Simulation summary

According to r2SCAN+rVV10 with HSE06 band edges, MoTe$_{2}$ (0001) [P6$_{3}$/mmc] on top of PbS (100) [Fm$\bar{3}$m] has a band offset VBM(MoTe$_{2}$) − VBM(PbS) of -0.57 eV.
At the r2SCAN+rVV10 with HSE06 band edges level, HfSe$_{3}$ (001) [P2$_{1}$/m] on top of SnO$_{2}$ (100) [P4$_{2}$/mnm] shows a band offset VBM(HfSe$_{3}$) − VBM(SnO$_{2}$) of 3.11 eV and a band offset CBM(HfSe$_{3}$) − CBM(SnO$_{2}$) of 1.08 eV.
According to r2SCAN+rVV10 with HSE06 band edges, RbNdSe$_{2}$ (10$\bar{1}$1) [R$\bar{3}$m] on top of AlF$_{3}$ (11$\bar{2}$0) [R$\bar{3}$c] (remark: 4f levels left out) has a band offset VBM(RbNdSe$_{2}$) − VBM(AlF$_{3}$) of 6.43 eV and a band offset CBM(RbNdSe$_{2}$) − CBM(AlF$_{3}$) of -1.81 eV.
At the r2SCAN+rVV10 with HSE06 band edges level, Pnma LaBO3(101) on P63/mmc Na3As(10-11) shows a band offset VBM(LaBO$_{3}$) − VBM(Na$_{3}$As) of -3.46 eV and a band offset CBM(LaBO$_{3}$) − CBM(Na$_{3}$As) of 2.56 eV.
According to r2SCAN+rVV10 with dielectric-dependent hybrid r2SCAN band edges, BeTe (110) [F$\bar{4}$3m] on top of CdSnP$_{2}$ (110) [I$\bar{4}$2d], coincidence cell 4 (remark: this method missed its lab check) has a band offset VBM(BeTe) − VBM(CdSnP$_{2}$) of -0.24 eV and a band offset CBM(BeTe) − CBM(CdSnP$_{2}$) of 1.20 eV.
At the r2SCAN+rVV10 with HSE06 band edges level, P63mc CdS(11-20) on Pm-3m K3OI(110) shows a band offset VBM(CdS) − VBM(K$_{3}$OI) of -1.80 eV and a band offset CBM(CdS) − CBM(K$_{3}$OI) of -1.96 eV.
At the r2SCAN+rVV10 with HSE06 band edges level, Te$_{3}$SeO$_{8}$ (001) [P$\bar{1}$] on top of Cu$_{2}$CdSiS$_{4}$ (010) [Pmn2$_{1}$] shows a band offset VBM(Te$_{3}$SeO$_{8}$) − VBM(Cu$_{2}$CdSiS$_{4}$) of -1.68 eV and a band offset CBM(Te$_{3}$SeO$_{8}$) − CBM(Cu$_{2}$CdSiS$_{4}$) of -0.12 eV.
According to r2SCAN+rVV10 with HSE06 band edges, I4/mmm La2O2Te(101) on P63/mmc Mg3BN3(10-10) has a band offset VBM(La$_{2}$O$_{2}$Te) − VBM(Mg$_{3}$BN$_{3}$) of 0.96 eV and a band offset CBM(La$_{2}$O$_{2}$Te) − CBM(Mg$_{3}$BN$_{3}$) of 1.00 eV.
According to r2SCAN+rVV10 with HSE06 band edges, GdTaO$_{4}$ (11$\bar{1}$) [P2/c] on top of HfO$_{2}$ (11$\bar{1}$) [P2$_{1}$/c] (remark: 4f levels left out) has a band offset VBM(GdTaO$_{4}$) − VBM(HfO$_{2}$) of -0.52 eV and a band offset CBM(GdTaO$_{4}$) − CBM(HfO$_{2}$) of -0.59 eV.
At the r2SCAN+rVV10 with HSE06 band edges level, Fm-3m Na2S(111) on F-43m AlAs(110) shows a band offset VBM(Na$_{2}$S) − VBM(AlAs) of -0.92 eV and a band offset CBM(Na$_{2}$S) − CBM(AlAs) of 0.68 eV.
According to r2SCAN+rVV10 with HSE06 band edges, K$_{2}$Te (110) [Fm$\bar{3}$m] on top of Si$_{3}$Ge (112) [P$\bar{4}$m2] [diamond structure (110)] has a band offset VBM(K$_{2}$Te) − VBM(Si$_{3}$Ge) of -1.58 eV and a band offset CBM(K$_{2}$Te) − CBM(Si$_{3}$Ge) of 0.37 eV.
At the r2SCAN+rVV10 with dielectric-dependent hybrid r2SCAN band edges level, InGaAs$_{2}$ (112) [P$\bar{4}$m2] [zincblende (110)] on top of AlGaAs$_{2}$ (112) [P$\bar{4}$m2] [zincblende (110)], coincidence cell 2 (remark: not checked against measurements) shows a band offset VBM(InGaAs$_{2}$) − VBM(AlGaAs$_{2}$) of 0.44 eV and a band offset CBM(InGaAs$_{2}$) − CBM(AlGaAs$_{2}$) of -0.83 eV.